First-principles data

When a freestanding polar orthorhombic (Pmn2_1) HfO2 (011) slab with 5 cation layers (indexed on a 3.4 × 5.1 × 3.8 Å cell, in-plane lattice relaxed, with areas as cut, bare, faces named by its polarization as cut) is calculated with PBEsol on r2SCAN+rVV10 geometries (remark: not checked against measurements; the film left that phase as it relaxed, and what it became depends on the search), the surface excess energy per unit area relative to the parent crystal, averaged over both sides is 0.724 J/m2, the energy above the bulk monoclinic (P21/c) polymorph is 311.4 meV per cation and the vacuum level difference between the polar faces (positive minus negative) is 0.00 eV.
We ran transition-state theory on rev-vdW-DF2//r2SCAN+rVV10 on the reaction SiH4(g) → SiH3* + H* (dissociative adsorption) at the two atoms of one dimer (bare Ge and bare Ge) on clean germanium (001) 2×1 surface under an equibiaxial in-plane strain of +1.5% (surface cell area 2.64 nm²) (remark: r2SCAN+rVV10 missed its lab check on barriers) and found that its log10 of the gas-surface reaction rate in s⁻¹ per free site at a reactant gas pressure of 1 Torr and 300 °C is -0.3, its log10 of the gas-surface reaction rate in s⁻¹ per free site at a reactant gas pressure of 1 Torr and 400 °C is 0.2, its log10 of the gas-surface reaction rate in s⁻¹ per free site at a reactant gas pressure of 1 Torr and 500 °C is 0.6, its log10 of the surface reaction rate constant in s⁻¹, starting from the adsorbed state, at 300 °C is 6.8, its log10 of the surface reaction rate constant in s⁻¹, starting from the adsorbed state, at 400 °C is 7.6 and its log10 of the surface reaction rate constant in s⁻¹, starting from the adsorbed state, at 500 °C is 8.2.
We ran ωB97X-D3(BJ) on an intermediate of the gas-phase ligand exchange MoO2F2 + AlH(CH3)2 → MoH(O)2F + Al(CH3)2F (singlet, with both the old and the new bonds) and found that its Mo–F distance (bond broken in the reaction) is 2.12 Å, its Mayer bond order of the Mo–F bond broken in the reaction is 0.31, its Al–H distance (bond broken in the reaction) is 1.78 Å, its Mayer bond order of the Al–H bond broken in the reaction is 0.32, its Mo–H distance (bond formed in the reaction) is 1.81 Å and its Mayer bond order of the Mo–H bond formed in the reaction is 0.59.
We ran HSE06 on charge-compensated Al/Ce co-doped polar orthorhombic HfO2 (Pca2_1) with Al on 12.5% and Ce on 6.25% of cation sites and vacancies on 3.12% of O sites (fully relaxed, single Hf26Al4Ce2O62 SQS) (remark: not checked against measurements; the polar phase is strongly distorted; uncertain, as one strain is very soft) and found that its bulk modulus (Voigt–Reuss–Hill average) is 144 GPa and its shear modulus G (VRH) is 74 GPa.
When the gas-phase reaction Al(dmap)(CH3)2 → Al(CH3NCH2CH(CH3)O)(CH3)2 + CH3 (dmap: 1-dimethylamino-2-propoxide) is calculated with PBE0-D3(BJ) (remark: not checked against measurements), the enthalpy change for the reaction at 298 K is 311.1 kJ mol⁻¹ and the entropy change on reaction at a temperature of 298 K and a pressure of 1 bar is 192 J/(mol K).
When *CH3CH2CH2C → *CH3CH2CHC + *H on the Al/Ir-terminated IrAl(110) facet is calculated with RPBE//rev-vdW-DF2, the activation barrier relative to the adsorbed reactant is 0.95 eV.
When the conversion of surface-bound Al(CH3)2 and MoF6 into surface-bound Al(CH3)2F and MoF5 on Mo(110) is calculated with harmonic transition-state theory on rev-vdW-DF2 (remark: this method missed its lab check on barriers; a pose with a barely broken bond is lower; only an estimate, as no saddle converged), the 300 °C reverse rate constant per site at unit coverages, log10(k/s⁻¹) is -5.3.
When gaseous AlMe3(AsH3) is calculated with PBE0-D3(BJ), the electric dipole moment is 2.91 D, the HOMO energy level is -7.14 eV, the calculated HOMO-LUMO energy gap is 6.45 eV, the ZPE is 341.6 kJ mol⁻¹, the standard molar entropy at 298 K is 439 J/(mol K) and the harmonic vibrational frequency of the most intense IR band is 701 1/cm.
When Si solute substituting for Fe at the edge dislocation with Burgers vector 1/2⟨111⟩ in Fe (Im-3m) (slip vector 1/2⟨111⟩ on (110), line sense along ⟨112⟩, one defect per 7.0 Å of dislocation length) is calculated with RPBE, the Si nearest-neighbour distance in bulk is 2.48 Å and the q_Löwdin(Si), bulk is -0.70 e.
When monoclinic (P21/c) ZrO2 with Cd on 3.12% of the cation sites and compensating vacancies on 1.56% of the O sites (stress-free, one quasi-random Zr31CdO63 cell) is calculated with r2SCAN+rVV10, the average low-frequency dielectric constant at constant strain is 19.6, the minimum principal value of the static relative permittivity tensor at fixed strain is 16.1, the intermediate principal value of the clamped static dielectric tensor is 20.6 and the largest principal static relative permittivity ε^S is 21.9.
We ran ωB97M-V without VV10//ωB97X-D3(BJ) on gaseous BaH2 (name: barium dihydride) (remark: not checked against measurements) and found that its average static electronic dipole polarizability is 9.18 Å3.
When Al-terminated CsCl-type NiAl(111) with 7.8 O atoms per nm², deposited at random and annealed (averaged over 2 independent structures, in-plane cell area 128 Å²) is calculated with r2SCAN + Boltzmann transport (remark: this method missed its lab check on pure metals), the surface diffuseness 1 − p (0 = fully specular) is 0.917 and the resistivity increase due to surface scattering times film thickness, per surface, for thick films is 14.48 μΩ cm nm.
We ran transition-state theory on optB88-vdW//r2SCAN+rVV10 on the reaction C2H2N3* + H* → triazole at a full inhibitor layer of 1,2,4-triazole (bound by triazole + NH2* → C2H2N3* + NH3; 3.4 per nm²) on amorphous Si3N4 with 4.3 NH2 and 4.3 NH per nm² (1.16 nm² cell) (remark: r2SCAN+rVV10 missed its lab check on layers' densities and losses; a higher saddle may lie on the way; its edge-sharing tetrahedra may be unusually reactive; one patch of a glass that a learned potential made; the slab has a lower form) and found that its forward activation energy from the Arrhenius equation at 250 °C is 1.67 eV and its lg(k_forward/s⁻¹) at 250 °C is -3.5.
We ran r2SCAN + SOC + Boltzmann transport with a constant mean free path on Zr2Ag (I4/mmm) (r2SCAN-optimized geometry) (remark: the same calculation in r2SCAN missed its lab check; the mean Hall coefficient's sign depends on the scattering that is assumed) and found that its ordinary low-field Hall coefficient R_H for B ∥ a at 295 K (negative for electrons) is 0.411 ×10⁻¹⁰ m³/C, its low-field ordinary Hall coefficient R_H at 295 K for B ∥ c is -2.19 ×10⁻¹⁰ m³/C and its direction-averaged ordinary low-field Hall coefficient R_H at 295 K (negative for electrons) is -0.457 ×10⁻¹⁰ m³/C.
When Ni5Ga3 (Cmmm) (r2SCAN-relaxed structure, c < a < b) is calculated with HSE06 + Boltzmann transport with a constant mean free path (remark: the same calculation in r2SCAN missed its lab check), the apparent Hall density at T = 295 K based on the magnitude of the average R_H is 2.72 ×10²² cm⁻³ and the Hall mobility at 295 K divided by the mean free path in nm is 1.76 cm²/Vs.
We ran r2SCAN+rVV10 on a 2-atom Ag cluster on Cu(100) (lowest form found, unreacted with the surface) (remark: this method missed its lab check) and found that its E_b = [n E_adatom/slab − E_cluster/slab − (n − 1) E_slab]/n is 0.11 eV, its energy required to detach a single atom from the cluster onto the bare surface as an isolated adatom is 0.23 eV, its energy per atom above the bulk-metal reference is 0.22 eV and its E_b = (E_slab + n E_atom − E_cluster/slab)/n is 2.95 eV.